Crystal, Space group, System, Method, Remark, Result
NiAl, No. 221, "isolated 1.73 nm thick (111) slab, 21 atomic layers, both faces Al-terminated, 300 K, current along [10-1]", r2SCAN, not checked against measurements, width-normalised ballistic conductance for a chemical potential shift of -0.2 eV 16.3 G₀/nm; width-normalised ballistic conductance for a chemical potential shift of -0.1 eV 16.2 G₀/nm; width-normalised ballistic conductance for a chemical potential shift of +0.1 eV 16.1 G₀/nm; width-normalised ballistic conductance for a chemical potential shift of +0.2 eV 14.8 G₀/nm
Ru, No. 194, "isolated 1.71 nm thick (0001) slab, 8 atomic layers, 300 K, current along [1-100]", r2SCAN, not checked against measurements, width-normalised Sharvin conductance GSh/W 32.9 G₀/nm; Sharvin conductance per unit cross section GSh/A 1.50 ×10¹⁵ S/m²; ballistic conductance per unit area normalised by its bulk value 1.06; CRTA conductivity divided by the bulk value at identical τ 0.893
Nb, No. 229, "isolated 2.99 nm thick (100) slab, 18 atomic layers, 300 K, current along [001]", RPBE on rescaled r2SCAN geometries, not checked against measurements, width-normalised ballistic conductance for a chemical potential shift of -0.2 eV 63.1 G₀/nm; width-normalised ballistic conductance for a chemical potential shift of -0.1 eV 58.0 G₀/nm; width-normalised ballistic conductance for a chemical potential shift of +0.1 eV 49.8 G₀/nm; width-normalised ballistic conductance for a chemical potential shift of +0.2 eV 42.0 G₀/nm
Rh, No. 225, "isolated 1.14 nm thick (100) slab, 6 atomic layers, with 6.9 F atoms/nm² adsorbed in an ordered layer on the top face, 300 K, current along [011]", RPBE on rescaled r2SCAN geometries, not checked against measurements, width-normalised Sharvin conductance GSh/W 18.4 G₀/nm; Sharvin conductance per unit cross section GSh/A 1.23 ×10¹⁵ S/m²; ballistic conductance per unit area normalised by its bulk value 0.546; CRTA conductivity divided by the bulk value at identical τ 0.373; ballistic conductance normalised by that of the bare film for the same transport direction 0.686
MoP, P-6m2, "free-standing 1.13 nm thick (11-20) film, 7 atomic layers, 300 K, current along [1-100]", PBEsol + non-self-consistent spin-orbit coupling on rescaled r2SCAN geometries, not checked against measurements; functionals differ widely on its moments, width-normalised ballistic conductance for a chemical potential shift of -0.2 eV 5.71 G₀/nm; width-normalised ballistic conductance for a chemical potential shift of -0.1 eV 4.56 G₀/nm; width-normalised ballistic conductance for a chemical potential shift of +0.1 eV 4.96 G₀/nm; width-normalised ballistic conductance for a chemical potential shift of +0.2 eV 5.58 G₀/nm
RuSi, Pm-3m, "free-standing 1.77 nm thick (111) film, 21 atomic layers, both faces Si-terminated, 300 K, current along [1-21]", PBEsol + non-self-consistent spin-orbit coupling on rescaled r2SCAN geometries, not checked against measurements, width-normalised ballistic conductance for a chemical potential shift of -0.2 eV 11.1 G₀/nm; width-normalised ballistic conductance for a chemical potential shift of -0.1 eV 10.3 G₀/nm; width-normalised ballistic conductance for a chemical potential shift of +0.1 eV 9.42 G₀/nm; width-normalised ballistic conductance for a chemical potential shift of +0.2 eV 8.17 G₀/nm
Mo, No. 229, "isolated 1.12 nm thick (110) slab, 5 atomic layers, 300 K, current along [1-1-1]", r2SCAN, not checked against measurements, width-normalised ballistic conductance for a chemical potential shift of -0.2 eV 18.4 G₀/nm; width-normalised ballistic conductance for a chemical potential shift of -0.1 eV 18.2 G₀/nm; width-normalised ballistic conductance for a chemical potential shift of +0.1 eV 21.2 G₀/nm; width-normalised ballistic conductance for a chemical potential shift of +0.2 eV 24.3 G₀/nm
PtSi, Pnma, "free-standing 0.18 nm thick (010) film, 1 atomic layer, 300 K, current along [001]", PBEsol + non-self-consistent spin-orbit coupling on rescaled r2SCAN geometries, "not checked against measurements; as cut, the layer is separate chains rather than a bonded sheet; partly reconstructed from the ideal cut", width-normalised Sharvin conductance GSh/W 0.904 G₀/nm; Sharvin conductance per unit cross section GSh/A 0.389 ×10¹⁵ S/m²; ballistic conductance per unit area normalised by its bulk value 1.00; CRTA conductivity divided by the bulk value at identical τ 0.463
Pt, No. 225, "isolated 4.07 nm thick (111) slab, 18 atomic layers, 300 K, current along [10-1]", PBEsol, not checked against measurements, width-normalised ballistic conductance for a chemical potential shift of -0.2 eV 99.3 G₀/nm; width-normalised ballistic conductance for a chemical potential shift of -0.1 eV 102 G₀/nm; width-normalised ballistic conductance for a chemical potential shift of +0.1 eV 82.8 G₀/nm; width-normalised ballistic conductance for a chemical potential shift of +0.2 eV 70.4 G₀/nm
IrAl, No. 221, "isolated 0.64 nm thick (110) slab, 3 atomic layers, 300 K, current along [1-10]", PBEsol + non-self-consistent spin-orbit coupling on rescaled r2SCAN geometries, not checked against measurements, width-normalised Sharvin conductance GSh/W 5.12 G₀/nm; Sharvin conductance per unit cross section GSh/A 0.625 ×10¹⁵ S/m²; ballistic conductance per unit area normalised by its bulk value 2.04; CRTA conductivity divided by the bulk value at identical τ 1.68
ZrN, No. 225, "isolated 1.19 nm thick (111) slab, 9 atomic layers, both faces Zr-terminated, 300 K, current along [10-1]", r2SCAN, "not checked against measurements; magnetic here, unlike the bulk, perhaps spuriously", width-normalised ballistic conductance for a chemical potential shift of -0.2 eV 9.84 G₀/nm; width-normalised ballistic conductance for a chemical potential shift of -0.1 eV 9.32 G₀/nm; width-normalised ballistic conductance for a chemical potential shift of +0.1 eV 8.58 G₀/nm; width-normalised ballistic conductance for a chemical potential shift of +0.2 eV 9.40 G₀/nm
NbAs, No. 109, "isolated 1.18 nm thick (001) slab, 8 atomic layers, unlike faces with the top one Nb-terminated, with 8.3 H atoms/nm² adsorbed in an ordered layer on the top face, 300 K, current along the more conductive in-plane <100> axis", r2SCAN, "not checked against measurements; magnetic here, unlike the bulk, perhaps spuriously; functionals differ widely on its moments", width-normalised Sharvin conductance GSh/W 5.10 G₀/nm; Sharvin conductance per unit cross section GSh/A 0.335 ×10¹⁵ S/m²; ballistic conductance per unit area normalised by its bulk value 6.64; CRTA conductivity divided by the bulk value at identical τ 5.31; majority-spin fraction of the ballistic conductance 46 %; ballistic conductance normalised by that of the bare film for the same transport direction 1.17
TaN, No. 187, "isolated 2.16 nm thick (0001) slab, 15 atomic layers, both faces Ta-terminated, 300 K, current along [11-20]", r2SCAN, "not checked against measurements; magnetic here, unlike the bulk, perhaps spuriously; functionals differ widely on its moments; another spin state competes", width-normalised ballistic conductance for a chemical potential shift of -0.2 eV 10.4 G₀/nm; width-normalised ballistic conductance for a chemical potential shift of -0.1 eV 8.58 G₀/nm; width-normalised ballistic conductance for a chemical potential shift of +0.1 eV 5.97 G₀/nm; width-normalised ballistic conductance for a chemical potential shift of +0.2 eV 5.37 G₀/nm
CoAl, No. 221, "isolated 2.99 nm thick (110) slab, 15 atomic layers, 300 K, current along [1-10]", RPBE on rescaled PBEsol geometries, not checked against measurements, width-normalised ballistic conductance for a chemical potential shift of -0.2 eV 15.1 G₀/nm; width-normalised ballistic conductance for a chemical potential shift of -0.1 eV 13.9 G₀/nm; width-normalised ballistic conductance for a chemical potential shift of +0.1 eV 17.0 G₀/nm; width-normalised ballistic conductance for a chemical potential shift of +0.2 eV 22.9 G₀/nm
TaAs, No. 109, "isolated 1.12 nm thick (112) slab, 10 atomic layers, unlike faces with the top one Ta-terminated, 300 K, current along [1-10]", PBEsol + non-self-consistent spin-orbit coupling on rescaled r2SCAN geometries, not checked against measurements; functionals differ widely on its moments, width-normalised ballistic conductance for a chemical potential shift of -0.2 eV 2.50 G₀/nm; width-normalised ballistic conductance for a chemical potential shift of -0.1 eV 3.71 G₀/nm; width-normalised ballistic conductance for a chemical potential shift of +0.1 eV 2.64 G₀/nm; width-normalised ballistic conductance for a chemical potential shift of +0.2 eV 1.90 G₀/nm
Ir, No. 225, "isolated 3.11 nm thick (111) slab, 14 atomic layers, with 7.8 H atoms/nm² adsorbed in an ordered layer on the top face, 300 K, current along [1-21]", r2SCAN, not checked against measurements, width-normalised ballistic conductance for a chemical potential shift of -0.2 eV 59.9 G₀/nm; width-normalised ballistic conductance for a chemical potential shift of -0.1 eV 59.9 G₀/nm; width-normalised ballistic conductance for a chemical potential shift of +0.1 eV 60.4 G₀/nm; width-normalised ballistic conductance for a chemical potential shift of +0.2 eV 60.3 G₀/nm